Compound & Space group & Case & Method & Result \\
\hline
HfSiO$_{4}$ & I4$_{1}$/amd, No. 141 & arsenic-for-hafnium substitution (AsHf) & DFT (r2SCAN) & nearest-neighbor As-O distance (charge state +1) 1.91 Å; off-center distance of the As dopant, charge state +1 0.28 Å; nearest-neighbor As-O distance (charge state 0) 1.93 Å; off-center distance of the As dopant, charge state 0 0.33 Å; nearest-neighbor As-O distance (charge state -2) 2.16 Å; off-center distance of the As dopant, charge state -2 0.01 Å \\
ZrSiO$_{4}$ & I4$_{1}$/amd, No. 141 & arsenic-for-oxygen substitution (AsO) & DD-RSH-CAM & nearest-neighbor As-O distance (charge state +5) 1.76 Å; off-center distance of the As dopant, charge state +5 1.45 Å; nearest-neighbor As-O distance (charge state +3) 1.80 Å; off-center distance of the As dopant, charge state +3 1.19 Å; nearest-neighbor As-O distance (charge state +1) 1.89 Å; off-center distance of the As dopant, charge state +1 0.82 Å \\